Simulation summary

r2SCAN predicts that a substitutional Cl impurity at the N site (Cl<sub>N</sub>) in wurtzite aluminium nitride (charge +2, atom: N with 5 Al at 1.93 to 2.28 Å, 4.7 Å from the defect) has a ground-state Bader charge of N of -2.43 e and a Δq<sub>Bader</sub>(N) relative to the pristine bulk of -0.03 e.
HSE06 on r2SCAN geometries gives an O atom (neighbours Zn at 1.89 Å (which has 4 O), Zn at 2.03 Å (4 O), Zn at 2.04 Å (3 O), In at 2.45 Å (6 O); 2.59 Å from the defect) at an O vacancy (charge 0; the missing O was bonded to 1 In and 3 Zn; nearest metals Zn at 1.6 Å, Zn at 1.8 Å, In at 1.9 Å, Zn at 2.5 Å and Ga at 3.3 Å) in amorphous InGaZnO4 (remark: such values missed their lab check; a learned potential made the glass) an electric quadrupole coupling constant C_Q of the O-17 nucleus of -2.23 MHz and a η (EFG) of 0.79.
r2SCAN ΔSCF gives an In atom (with a share of the trapped electrons; neighbours O at 2.05, 2.09, 2.15 and 2.23 Å; nearest metal In at 2.91 Å; 2.16 Å from the defect) at an O vacancy holding one H (charge -1; as H on metal; the missing O was bonded to 3 In and 1 Ga; nearest metals In at 1.7 Å, Ga at 2.2 Å, In at 2.2 Å, Ga at 2.5 Å and Ga at 3.5 Å) in amorphous indium-gallium oxide (2:1 In:Ga) (remark: not checked against measurements; a learned potential made the glass; metals trap two of the electrons, and in HSE06 such forms are almost never as stable as charge +1; without the cell's charged background, about 0.2 eV higher per unit of positive charge) an In 3d XPS binding energy shift vs. the mean over In atoms in the defect-free film of -0.42 eV.
DD-r2SCAN predicts that a substitutional Te impurity at the O site (Te<sub>O</sub>) in monoclinic zirconium oxide (on the O site with 4 Zr neighbours at a mean 2.21 Å, net spin 0 μB at charge +6 and 1 μB at charge +5) (remark: it has rearranged away from the named sites; one charge is never the lowest (negative U); an unsure charge correction; one vibration describes it poorly; the host also self-traps holes; such barriers missed their lab check, and real ones can be far lower) has a classical barrier for hole capture at charge state +5 (configuration-coordinate diagram) of 0.00 eV and a Marcus hole-capture barrier, q = +5 of 0.01 eV.
transition-state theory on r2SCAN+rVV10 gives the reaction O-H* + MoF6 → O-MoF5* + HF at a full inhibitor layer of acetic acid (bound by AcOH + OH* → C2H3O2* + H2O; 5.4 per nm²), less one molecule per cell, on OH-terminated amorphous Al<sub>2</sub>O<sub>3</sub> (7.2 OH nm⁻²) (1.11 nm² cell, gas at 10 Pa) (remark: not checked against measurements; one patch of a glass that a learned potential made; the reference layer relaxed to a lower form; the slab has a lower form; with estimated vibrations) a log10(r<sub>net</sub> / s⁻¹) per site at 250 °C, competing reactions neglected of -11.6, a log10(r<sub>net</sub> / s⁻¹) per site at 400 °C, competing reactions neglected of -9.2 and a log10(r<sub>net</sub> / s⁻¹) per site at 550 °C, competing reactions neglected of -7.7.
r2SCAN with semicore states predicts that a Zn atom (bonded to 4 O at 1.94 to 2.03 Å) in a-InGaZnO (In:Ga:Zn = 3:1:2) (defect-free, quenched sample 1) (remark: such values missed their lab check; a learned potential made the glass) has a ⁶⁷Zn quadrupole coupling C_Q (eQV_zz/h) of 12.8 MHz.
r2SCAN gives an In atom (bonded to 5 O; 3.81 Å from the defect) at an O vacancy holding two H (charge 0; as two H on metals; the missing O was bonded to 2 In and 2 Zn; nearest metals Zn at 2.0 Å, In at 2.1 Å, In at 2.2 Å, Zn at 2.5 Å and Zn at 3.4 Å) in a-InGaZnO (In:Ga:Zn = 2:1:1) (remark: not checked against measurements; a learned potential made the glass; with the core hole its sign may differ) an In 1s binding energy shift in the initial-state approximation, relative to the In mean in the pristine film of 0.27 eV and an In 1s BE shift (initial state only, same atom, defective minus pristine) of -0.15 eV.
PBE0-D3(BJ)//ωB97X-D3(BJ) gives gaseous BMe2(StBu) (name: (tert-butanethiolato)dimethylborane) (remark: not checked against measurements; the ion is at best metastable) an EA_ad of -0.48 eV and a vertical detachment energy (VDE) of the anion of 0.43 eV.
PBE0-D3(BJ)//ωB97X-D3(BJ) predicts that the gas-phase reaction Hf(CH3O)(MeCp)2(CH3) + HOSiH2OSiH2OH → Hf(OSiH2OSiH2OH)(CH3O)(MeCp)2 + CH4 (second reactant: a molecular model of a pair of neighbouring silanols; surface modeled: silica) (remark: not checked against measurements) has a heat of reaction ΔH at 298 K of -211.4 kJ mol⁻¹.
ωB97M-V//r2SCAN+rVV10 predicts that the reaction O-H* + Hf(NMe2)4 → O-Hf(NMe2)3* + HNMe2 (Hf(NMe2)4 = tetrakis(dimethylamido)hafnium) at a full inhibitor layer of butanethiol (bound by BuSH → C4H9S* + H*; 0.7 per nm²) on dehydrated surface of amorphous SiO<sub>2</sub> bearing strained, exposed Si centers and 1.4 free OH groups per square nanometer (1.45 nm² cell) (remark: not checked against measurements; from a constrained structure, not a true saddle; one patch of a glass that a learned potential made; the slab has a lower form) has a saddle-point energy relative to the isolated reactants of -1.02 eV and an activation energy E<sub>a</sub> referenced to the adsorbed state of 1.24 eV.
ωB97M-V//ωB97X-D3(BJ) gives gaseous TiF(OH)3 (name: fluorotrihydroxotitanium) an O 2p AO contribution to the ionized MO (vertical ionization) of 95 % and a r<sub>rms</sub> (ionized orbital, vertical ionization) of 1.9 Å.
vdW-DF2 predicts that Cr(CO)<sub>6</sub> on unpassivated, bare W(110) (coverage 0.88 per nm², intact) (remark: at best metastable, as a reacted form is lower in r2SCAN+rVV10) has a shortest C_ads–W_surf bond distance of 2.18 Å.
r2SCAN predicts that an O atom (bonded to 3 In; to 4 In without the defect; 3.23 Å from the defect) at interstitial H (charge +1; as a hydroxyl; nearest metals Zn at 2.2 Å, In at 2.5 Å, In at 2.5 Å, Zn at 2.7 Å and In at 2.8 Å) in amorphous indium-zinc oxide (5:1 In:Zn) (remark: such values missed their lab check; a learned potential made the glass) has an electric quadrupole coupling constant C_Q of the O-17 nucleus of 5.22 MHz and a η (EFG) of 0.33.
RPBE + dilute-defect thermodynamics predicts that vanadium trialuminide (Al<sub>3</sub>V) in I4/mmm (0.2 at.% excess Al, D022 structure) (remark: the same calculation in r2SCAN missed its lab check on diffusion in compounds) has an effective E<sub>a</sub> of diffusion by the Al vacancy mechanism at 300 °C, basal plane, sum of formation and migration energies of 2.71 eV and a basal-plane apparent activation energy for diffusion by the Al interstitial mechanism at 300 °C, formation plus migration of 5.06 eV.
r2SCAN+rVV10 gives the reaction Hf(OiPr)4 → C12H27HfO4* + H* (by C-H scission; Hf(OiPr)4 = tetraisopropoxohafnium) at a full inhibitor layer of (dimethylamino)trimethylsilane (bound by SiMe3(NMe2) → SiC5H14N* + ½ H2; 1.9 per nm²), less one molecule per cell, on clean (0001) surface of ruthenium (1.57 nm² cell) (remark: not checked against measurements) a saddle-point energy relative to the isolated reactants of -1.39 eV, an activation energy E<sub>a</sub> referenced to the adsorbed state of 0.89 eV, an increase in TS energy caused by the inhibitor, relative to the uninhibited surface, each at its best site of 1.41 eV and a reaction energy with the products still adsorbed, referenced to the separated reactants of -2.22 eV.
ωB97M-V/SMD//B3LYP-D4 gives the Ge(OH)<sub>3</sub>-OSi(OH)<sub>3</sub> + HF<sub>2</sub>⁻ reaction (aqueous, Ge-O cleavage, SiGe oxide cluster model) (3 further explicit waters, etchant at 1 mol/L, associative path) (remark: this method missed its lab check; the change with temperature is unreliable) a maximum Gibbs energy rise from the reactants or any on- or off-path minimum to a later transition state at 80 °C of 31.4 kJ mol⁻¹ and a base-10 logarithm of the per-bond Eyring rate in s⁻¹ at 80 °C and an etchant concentration of 1 mol L⁻¹ of 8.2.
r2SCAN gives a Zn atom (bonded to 4 O; 3.90 Å from the defect) at an O vacancy holding one H (charge +1; as H on metal; the missing O was bonded to 3 In and 1 Zn; nearest metals In at 2.0 Å, In at 2.2 Å, Zn at 2.2 Å, In at 2.7 Å and In at 3.5 Å) in a-InGaZnO (In:Ga:Zn = 5:1:3) (remark: such values missed their lab check; a learned potential made the glass) a ⁶⁷Zn quadrupole coupling C_Q (eQV_zz/h) of 21.4 MHz and a η (EFG) of 0.13.
transition-state theory on HSE06-D3(BJ)//r2SCAN+rVV10 predicts that the reaction [C5H7O2]* + Ru(tmm)(CO)3 → [C5H7O2]Ru(tmm)(CO)2* + CO (Ru(tmm)(CO)3 = tricarbonyl(trimethylenemethane)ruthenium) at a full inhibitor layer of acetylacetone (enol) (bound by Hacac + OH* → C5H7O2* + H2O; 3.1 per nm²), less one molecule per cell, on OH-terminated amorphous Ta<sub>2</sub>O<sub>5</sub> (4.7 OH nm⁻²) (1.27 nm² cell, gas at 10 Pa) (remark: not checked against measurements; one patch of a glass that a learned potential made; the slab has a lower form; with estimated vibrations) has a log10(r<sub>net</sub> / s⁻¹) per site at 150 °C, competing reactions neglected of -11.5, a log10(r<sub>net</sub> / s⁻¹) per site at 250 °C, competing reactions neglected of -9.2 and a log10(r<sub>net</sub> / s⁻¹) per site at 350 °C, competing reactions neglected of -7.7.
one-shot HSE06 on r2SCAN+rVV10 orbitals and geometries gives free-standing wz-GaN(10-10) (bulk space group P6_3mc, thickness of 6 cation layers) (2×1 cell, with 1 NH3 taken up on each face per 33 Å² cell) (remark: not checked against measurements; sensitive to the arrangement of H) an ionisation energy minus that of the adsorbate-free film (taken from the bulk valence band edge, mean of both sides) of -0.66 eV.
ωB97M-V//r2SCAN+rVV10 gives the reaction Zr* + 4 F* + 4 HCl(g) → Zr vacancy + ZrCl4(g) + 4 HF(g) at a top Zr atom (originally bonded to 6 F) on β-phase ZrF<sub>4</sub>(100) (1.54 nm² cell) (remark: r2SCAN+rVV10 missed its lab check on which materials etch) an overall reaction energy per atom removed of 4.37 eV.
optB88-vdW//rev-vdW-DF2 gives an adlayer of CHC on Hf/N-terminated HfN(100) (1.03 nm² cell) (remark: not checked against measurements; the program warned about an electronic state) a ΔE<sub>f</sub> per adsorbate at 1.0 nm^-2 vs. CH<sub>4</sub>(g) and H<sub>2</sub>(g), mean of 2.90 eV and a ΔE<sub>f</sub> per adsorbate at 7.8 nm^-2 vs. CH<sub>4</sub>(g) and H<sub>2</sub>(g), mean of 3.13 eV.
ωB97X-D3(BJ) gives the reactant complex (RC) of the silylation RhCl(CO)<sub>2</sub>(g) + SiH<sub>4</sub>(g) → Rh(SiH<sub>3</sub>)(CO)<sub>2</sub>(g) + HCl(g) (singlet) a ΔS(298 K, 1 bar) relative to separated reactants of -135.9 J/(mol K), a length of the additional Rh-H bond between the two reactants of 1.62 Å, a MBO of the extra Rh–H bond between the two reactants of 0.55 and a net charge of the first reactant fragment from Hirshfeld population analysis of 0.02 e.
HSE06 gives Ga diffusing interstitially in hafnium zirconate (HfZrO<sub>4</sub>) in Pc (an ordered alloy, path: the lowest for long-range travel along one line, charge +3) (remark: a rival form or path lies close; not checked against measurements) a minimum eigenvalue of ΔP<sub>ij</sub> = P<sub>ij</sub>(saddle) − ⟨P<sub>ij</sub>(ground state)⟩, averaged over orientations, P being the elastic dipole tensor (positive for expansion) of -13.3 eV, an intermediate principal value of the saddle-point elastic dipole tensor relative to the orientation-averaged ground state (positive = expansive) of -4.3 eV and a largest eigenvalue of ΔP<sub>ij</sub> = P<sub>ij</sub>(saddle) − ⟨P<sub>ij</sub>(ground state)⟩ averaged over orientations (positive for lattice expansion) of 8.6 eV.
unimolecular rate theory on r2SCAN-D4//PBE0-D3(BJ) gives gaseous Sc(Me-amd)3 (10 Pa in 100 Pa of N2, Me-amd: N,N'-dimethylacetamidinate) (remark: the same calculation in ωB97M-V missed its lab check on main-group rates) a decadic logarithm of the maximum total rate coefficient for single-step unimolecular decomposition in s⁻¹ at 100 °C of -19.0, a decadic logarithm of the maximum total rate coefficient for single-step unimolecular decomposition in s⁻¹ at 200 °C of -11.3, a decadic logarithm of the maximum total rate coefficient for single-step unimolecular decomposition in s⁻¹ at 300 °C of -6.2, a decadic logarithm of the maximum total rate coefficient for single-step unimolecular decomposition in s⁻¹ at 400 °C of -2.5 and a lower bound on the temperature at which the total one-step unimolecular decomposition rate reaches 0.01 s⁻¹ of 415 °C.